Calculated properties

[HSE06] Mg12Sb3AsN4 [P4/mmm]: calculated electronic band gap = 1.6 eV